{"compound": "Pb2BiInS5", "space_group": "Cmc21", "method": "PET-OMat-S (machine-learned potential)", "remark": "doubtful: it relaxed to a cell whose proportions differ from the given one's by over 8%", "lowest optical phonon at the zone centre (negative if imaginary) [cm⁻¹]": 14.55}
{"compound": "Pd6Ag2B", "space_group": "Fm-3m", "method": "MACE-MPA-0 (machine-learned potential)", "lowest optical phonon at the zone centre (negative if imaginary) [cm⁻¹]": 80.58}
{"compound": "PtPdCuGa", "space_group": "P4mm", "method": "PBEsol", "lowest optical phonon at the zone centre (negative if imaginary) [cm⁻¹]": 86.90}
{"compound": "CaPt2ZnSn", "space_group": "P4/nmm", "method": "HSE06", "lowest optical phonon at the zone centre (negative if imaginary) [cm⁻¹]": 45.09}
{"compound": "AgCu3Ga3", "space_group": "I4mm", "method": "PBEsol", "lowest optical phonon at the zone centre (negative if imaginary) [cm⁻¹]": 68.05}
{"compound": "Sc6TiV3Ag2", "space_group": "I4mm", "method": "MACE-MPA-0 (machine-learned potential)", "remark": "not the ground state", "lowest optical phonon at the zone centre (negative if imaginary) [cm⁻¹]": -67.80}
{"compound": "Sc2Cu2Al", "space_group": "Immm", "method": "PET-OMat-S (machine-learned potential)", "lowest optical phonon at the zone centre (negative if imaginary) [cm⁻¹]": 121.6}
{"compound": "Pb3MgHg2Te6", "space_group": "Cmmm", "method": "MACE-MPA-0 (machine-learned potential)", "lowest optical phonon at the zone centre (negative if imaginary) [cm⁻¹]": -69.54}
{"compound": "C11H12FIN4O3", "space_group": "P1", "system": "under an applied pressure of 2 GPa", "method": "r2SCAN+D3(BJ)", "lowest optical phonon at the zone centre (negative if imaginary) [cm⁻¹]": 52.19}
{"compound": "SrCu3InSe4", "space_group": "Ama2", "method": "SevenNet-l3i5 (machine-learned potential)", "lowest optical phonon at the zone centre (negative if imaginary) [cm⁻¹]": 32.17}
{"compound": "HfAu2", "space_group": "I4/mmm", "system": "under an applied pressure of 9 GPa", "method": "PBEsol", "lowest optical phonon at the zone centre (negative if imaginary) [cm⁻¹]": 113.6}
{"compound": "Pt6InSb", "space_group": "P4/mmm", "method": "PBEsol", "lowest optical phonon at the zone centre (negative if imaginary) [cm⁻¹]": 64.84}
{"compound": "BaMg2Si2O7", "space_group": "C2/c", "system": "+3% equibiaxial strain in (001)", "method": "PET-MAD-S 1.6 (machine-learned potential)", "lowest optical phonon at the zone centre (negative if imaginary) [cm⁻¹]": 47.38}
{"compound": "Pd2NiSi4", "space_group": "C2/m", "method": "MACE-MPA-0 (machine-learned potential)", "lowest optical phonon at the zone centre (negative if imaginary) [cm⁻¹]": 65.88}
{"compound": "Ba2SnBi5", "space_group": "I4mm", "method": "PBEsol", "lowest optical phonon at the zone centre (negative if imaginary) [cm⁻¹]": 31.27}
{"compound": "FeRu3", "space_group": "I4/mmm", "method": "PBEsol", "remark": "not the ground state", "lowest optical phonon at the zone centre (negative if imaginary) [cm⁻¹]": 146.8}